Crystal	System	Functional	Remark	Shortest Si–O bond [angstrom]	Length of the longest silicon–oxygen bond [angstrom]	Bond length between surface Si and adsorbate F [angstrom]
amorphous SiO2 surface at a coverage of 4.1 OH per nm²	surface Si atom (bonded to 3 O, and to F of the adsorbate; 1.2 Å below the adsorbate-free surface's top heavy atom; one of 2 alike) beside reacted NF3 (split into FNO (with O from the slab, with no bond to the surface) and 2 × F (on Si)), adsorbed at an areal density of 0.69/nm²	r²SCAN+rVV10	one small patch, and a learned potential made the glass; the surface is metastable, as it has a lower form; other products may be lower	1.59	1.62	1.58